Computed values

With r2SCAN+SOC, we obtain for the Ti₃TaSn₂ (101̄0) surface (space group P3̄m1) (slab thickness = 12.1 Å) a N(E) within ~0.2 eV of E_F of 0.874 states/eV per atom.
With PET-MAD-S 1.6 (machine-learned potential), we obtain for TiAlN (space group I4̄m2) a ΔH_f of -0.90 eV per atom.